1. Sc5ZrN4 (C2/m, No. 12), (100) slab: BEEF-vdW, on RPBE's structures ΔE_ads of O* (DFT, BEEF-vdW) -4.08 eV
2. Zr2AlN MAX phase, (0001) slab, slab: large: BEEF-vdW, on RPBE's structures ΔE_ads of O* (DFT, BEEF-vdW) -3.47 eV
3. tau-Zr2Co21B6, (111) slab: BEEF-vdW, on RPBE's structures ΔE_ads of O* (DFT, BEEF-vdW) -0.76 eV
4. Co10AlB3 (Fm-3m, No. 225), (111) slab: BEEF-vdW, on RPBE's structures ΔE_ads of O* (DFT, BEEF-vdW) -0.52 eV
5. Pd5Se8 (P-1, No. 2), (001) slab, slab: large: BEEF-vdW, on RPBE's structures ΔE_ads of O* (DFT, BEEF-vdW) 2.38 eV, ΔE_CO* (BEEF-vdW) -0.08 eV, ΔE_O* − ΔE_CO* (BEEF-vdW) 2.46 eV
6. Fe4RhGa2 (R-3m, No. 166), (11-20) slab: BEEF-vdW, on RPBE's structures ΔE_ads of O* (DFT, BEEF-vdW) -0.78 eV
7. NbNiSi (Pnma, No. 62), (210) slab: BEEF-vdW, on RPBE's structures ΔE_ads of O* (DFT, BEEF-vdW) -1.39 eV, ΔE_ads of C* (DFT, BEEF-vdW) 1.92 eV, E_ads(C) − E_ads(O) (BEEF-vdW) 3.31 eV
8. C15 CaIr2, (111) slab: BEEF-vdW, on RPBE's structures ΔE_ads of O* (DFT, BEEF-vdW) -0.84 eV, ΔE_CO* (BEEF-vdW) -2.59 eV, ΔE_O* − ΔE_CO* (BEEF-vdW) 1.75 eV
9. Sc5Sb2Te2 (Cmce, No. 64), (100) slab: BEEF-vdW, on RPBE's structures ΔE_ads of O* (DFT, BEEF-vdW) -3.35 eV
10. SrNi2Si2N (I4/mmm, No. 139), (112) slab: BEEF-vdW, on RPBE's structures ΔE_ads of O* (DFT, BEEF-vdW) -1.11 eV, ΔE_ads of C* (DFT, BEEF-vdW) 2.35 eV, E_ads(C) − E_ads(O) (BEEF-vdW) 3.46 eV
11. MnGaGe (P4/nmm), (111) surface: BEEF-vdW, on RPBE's structures ΔE_ads of O* (DFT, BEEF-vdW) -0.64 eV, ΔE_ads of N* (DFT, BEEF-vdW) -0.05 eV, E_ads(N) − E_ads(O) (BEEF-vdW) 0.59 eV
12. FeCo3B4 (Pm, No. 6), (012) slab: BEEF-vdW, on RPBE's structures ΔE_ads of O* (DFT, BEEF-vdW) -0.75 eV
13. Fe3In (Pm-3m), (111) surface: BEEF-vdW, on RPBE's structures ΔE_ads of O* (DFT, BEEF-vdW) -0.61 eV
14. rocksalt scandium antimonide (Fm-3m, No. 225), (100) slab: BEEF-vdW, on RPBE's structures ΔE_ads of O* (DFT, BEEF-vdW) -0.51 eV
15. ZrMnFe (Amm2, No. 38), (001) slab: BEEF-vdW, on RPBE's structures ΔE_ads of O* (DFT, BEEF-vdW) -2.89 eV
16. Mn5Fe2 (C2/c), (010) surface: BEEF-vdW, on RPBE's structures ΔE_ads of O* (DFT, BEEF-vdW) -1.29 eV
17. Fe5Ni3 (P4/mmm, No. 123), (104) slab, slab: large: BEEF-vdW, on RPBE's structures ΔE_ads of O* (DFT, BEEF-vdW) -0.89 eV
18. B19 VPt, (001) slab: BEEF-vdW, on RPBE's structures ΔE_ads of O* (DFT, BEEF-vdW) -1.23 eV
19. B33 ZrNi (Cmcm), (010) surface: BEEF-vdW, on RPBE's structures ΔE_ads of O* (DFT, BEEF-vdW) -2.33 eV
20. Ti2In2N (R-3m, No. 166), (0001) slab: BEEF-vdW, on RPBE's structures ΔE_ads of O* (DFT, BEEF-vdW) 0.13 eV